InGaZnO4 in the amorphous phase, Ga atom (bonded to 5 O; 3.99 Å from the defect) at an O vacancy holding one H (charge -1; as H on metal; the missing O was bonded to 1 In, 1 Ga and 1 Zn; nearest metals In at 1.8 Å, Zn at 1.9 Å, Ga at 2.1 Å, In at 2.7 Å and In at 3.5 Å) by LAK on r²SCAN geometries (remark: such values missed their lab check; a learned potential made the glass; it may ionize in a larger cell; metals trap two of the electrons, and in HSE06 such forms are almost never as stable as charge +1) => quadrupole coupling C_Q of ⁷¹Ga -25.9 MHz